Simulation summary

Task: estimate the transition-state theory on rev-vdW-DF2//r2SCAN+rVV10 result for the reaction O-H* + Ru(EtCp)2 → O-Ru(EtCp)* + EtCpH (Ru(EtCp)2 = bis(ethylcyclopentadienyl)ruthenium) at a full inhibitor layer of 2,2,6,6-tetramethyl-3,5-heptanedione (enol) (bound by Hthd + OH* → C11H19O2* + H2O; 1.4 per nm²) on amorphous SiO2 with 4.1 OH per nm² (1.45 nm² cell, gas at 10 Pa) (remark: not checked against measurements; one patch of a glass that a learned potential made; the reference layer relaxed to a lower form; the slab has a lower form; with estimated vibrations).
Answer: log10 of the first-order rate constant for desorption of the gaseous product in s⁻¹ at 250 °C 9.3 and log10 of the reaction probability at 250 °C -31.4

Task: estimate the transition-state theory on r2SCAN+rVV10 result for the reaction Hf(MeCp)2Me(OMe) → C14H19HfO* + H* (by C-H scission; Hf(MeCp)2Me(OMe) = methoxo(methyl)bis(methylcyclopentadienyl)hafnium) at a full inhibitor layer of aniline (bound by aniline → C6H6N* + ½ H2; 2.7 per nm²) on bare W(110) (1.48 nm² cell, gas at 10 Pa) (remark: not checked against measurements; with estimated vibrations).
Answer: Arrhenius activation energy for reaction from the adsorbed state (250 °C) 0.62 eV, log₁₀ of the Arrhenius prefactor for the surface reaction starting from the adsorbed state, in s⁻¹, at 250 °C 10.7, log10 of the rate constant from the adsorbed state in s⁻¹ at 250 °C 4.7, log10(k_rev/s⁻¹) at 250 °C 3.8 and log10 of the reaction probability at 250 °C -5.5

Task: estimate the optB88-vdW//r2SCAN+rVV10 result for the reaction HfCl4 → HfCl3* + Cl* at a full inhibitor layer of pinacolborane (bound by HBpin → BC6H12O2* + ½ H2; 2.7 per nm²), less one molecule per cell, on clean Cu(111) (1.48 nm² of surface per supercell) (remark: not checked against measurements; the inhibitors move aside, over an unknown barrier).
Answer: ΔE, separated reactants → adsorbed products -1.54 eV

Q: What does r2SCAN+rVV10 give for tricarbonyl(trimethylenemethane)ruthenium adsorbed on a full inhibitor layer of pentanenitrile (bound by BuCN → C5H8N* + ½ H2; 2.8 per nm²) on bare TiN(100) (1.78 nm² cell) (remark: not checked against measurements; its electronic state is in doubt)?
A: The non-dissociative adsorption energy (negative if bound) is -0.88 eV.

Task: estimate the transition-state theory on optB88-vdW//r2SCAN+rVV10 result for tricarbonyl(trimethylenemethane)ruthenium adsorbed on a full inhibitor layer of (tert-butyl)(dimethylamino)dimethylsilane (bound by SiMe2(tBu)(NMe2) → SiC8H20N* + ½ H2; 1.9 per nm²) on clean Ru(0001) (1.57 nm² of surface per supercell) (remark: not checked against measurements; it binds more strongly between the inhibitors; with estimated vibrations).
Answer: Arrhenius E_des for intact molecular desorption at 250 °C 0.67 eV, lg(k_des/s⁻¹), molecular desorption, T = 150 °C 9.5, lg(k_des/s⁻¹), molecular desorption, T = 250 °C 11.1 and lg(k_des/s⁻¹), molecular desorption, T = 350 °C 12.1

Task: estimate the transition-state theory on optB88-vdW//r2SCAN+rVV10 result for the reaction O-H* + B2H6 → O-B2H5* + H2 on OH-terminated amorphous HfO2 (6.7 OH nm⁻²) (1.19 nm² surface unit cell, gas-phase pressure of 10 Pa) (remark: r2SCAN+rVV10 missed its lab check on sticking probabilities; a lower path may exist; one patch of a glass that a learned potential made; other bonds change too).
Answer: log10 of the site-normalised net rate (s⁻¹) at 150 °C, parallel reactions not considered -1.8, log10 of the site-normalised net rate (s⁻¹) at 250 °C, parallel reactions not considered -1.4, log10 of the site-normalised net rate (s⁻¹) at 350 °C, parallel reactions not considered -1.2 and log10 of the site-normalised net rate (s⁻¹) at 450 °C, parallel reactions not considered -1.0

Q: What does optB88-vdW//r2SCAN+rVV10 give for dicarbonyl(methylcyclopentadienyl)(nitrosyl)molybdenum adsorbed on OH-terminated amorphous Ta2O5 (4.7 OH nm⁻²) (1.27 nm² of surface per supercell) (remark: not checked against measurements; one patch of a glass that a learned potential made; the slab has a lower form)?
A: The non-dissociative adsorption energy (negative if bound) is -1.43 eV.

Q: What does transition-state theory on optB88-vdW//r2SCAN+rVV10 give for tricarbonyl(trimethylenemethane)ruthenium adsorbed on a full inhibitor layer of butanethiol (bound by BuSH + NH2* → C4H9S* + NH3; 3.4 per nm²) on Si(100)(2×1) saturated with one NH2/H pair per dimer (all NH2 on one side of the row) (1.18 nm² surface unit cell, gas-phase pressure of 10 Pa) (remark: not checked against measurements; with estimated vibrations)?
A: The lg θeq for molecular adsorption at 250 °C, with no reactions considered is -8.6.

Task: estimate the transition-state theory on rev-vdW-DF2//r2SCAN+rVV10 result for the reaction WCl5 → WCl* + Cl* + Cl* + Cl* + Cl* on clean Mo(110) (1.12 nm² surface unit cell, gas-phase pressure of 10 Pa) (remark: this method missed its lab check on sticking probabilities; an upper limit; no saddle was found).
Answer: log10 of the reaction probability at 250 °C 0.0

Q: What does rev-vdW-DF2//r2SCAN+rVV10 give for the reaction Hf(NMe2)4 → C8H23HfN4* + H* (by C-H scission, on the surface's metal atoms; Hf(NMe2)4 = tetrakis(dimethylamido)hafnium) at a full inhibitor layer of 3-hexyne (bound by hexyne → C6H9* + ½ H2; 3.2 per nm²), less one molecule per cell, on pristine cubic TaN(100), distorted (1.54 nm² of surface per supercell) (remark: not checked against measurements; an unconfirmed saddle; its electronic state is in doubt; the ideal slab's distortion is peculiar to this cell)?
A: The energy of the transition state with respect to the separated reactants is 0.20 eV, the Ea from the adsorbed state is 1.08 eV and the change in transition-state energy due to the inhibitor (inhibited − uninhibited, most favorable site on each) is 3.04 eV.

Q: What does transition-state theory on rev-vdW-DF2//r2SCAN+rVV10 give for the reaction Si3H8 → SiH(SiH3)2* + H* (opening one of the surface's Si-Ge bonds) on Si0.5Ge0.5(100)-(2×1), with one H on each dimer atom (1.22 nm² cell, gas at 10 Pa) (remark: this method missed its lab check on sticking probabilities; one random arrangement of the alloy; with estimated vibrations)?
A: The log10 of the rate constant from the adsorbed state in s⁻¹ at 250 °C is -4.6.

Task: estimate the transition-state theory on r2SCAN+rVV10 result for the reaction O-H* + Ru(EtCp)2 → O-Ru(EtCp)* + EtCpH (Ru(EtCp)2 = bis(ethylcyclopentadienyl)ruthenium) at a full inhibitor layer of (dimethylamino)trimethylsilane (bound by SiMe3(NMe2) + H* → SiC3H9* + C2H7N; 2.3 per nm²), less one molecule per cell, on hydroxylated rutile SnO2(110) carrying 4.7 terminal OH per nm² and 4.7 bridging OH per nm² (1.29 nm² surface unit cell, gas-phase pressure of 10 Pa) (remark: not checked against measurements; from a constrained structure, not a true saddle; sensitive to the slab's thickness; the product can fall back, so it assumes a further step that takes 1 s; with estimated vibrations).
Answer: log10 of the site-normalised net rate (s⁻¹) at 150 °C, parallel reactions not considered -19.0, log10 of the site-normalised net rate (s⁻¹) at 250 °C, parallel reactions not considered -15.8 and log10 of the site-normalised net rate (s⁻¹) at 350 °C, parallel reactions not considered -12.6

Task: estimate the rev-vdW-DF2//r2SCAN+rVV10 result for the reaction C2H3O2* + H2O → AcOH + OH* at a full inhibitor layer of acetic acid (bound by AcOH → C2H3O2* + ½ H2; 6.8 per nm²) on clean Co(0001) (1.47 nm² of surface per supercell) (remark: r2SCAN+rVV10 missed its lab check on layers' densities and losses; other bonds change too).
Answer: E(separated products) − E(separated reactants) 0.03 eV

Task: estimate the transition-state theory on optB88-vdW//r2SCAN+rVV10 result for the reaction O-[C3H9Si]* + HfCl4 → O-HfCl3* + [C3H9Si]Cl at a full inhibitor layer of (dimethylamino)trimethylsilane (bound by SiMe3(NMe2) + H* → SiC3H9* + C2H7N; 2.8 per nm²), less one molecule per cell, on wurtzite CoO(0001) with 5.7 bridging OH per nm² (a model of native cobalt oxide) (1.40 nm² surface unit cell, gas-phase pressure of 10 Pa) (remark: not checked against measurements; a higher saddle may lie on the way; from a constrained structure, not a true saddle; this method nearly closes the oxide's gap; with estimated vibrations).
Answer: log10 of the site-normalised net rate (s⁻¹) at 150 °C, parallel reactions not considered -14.0, log10 of the site-normalised net rate (s⁻¹) at 250 °C, parallel reactions not considered -8.8 and log10 of the site-normalised net rate (s⁻¹) at 350 °C, parallel reactions not considered -5.3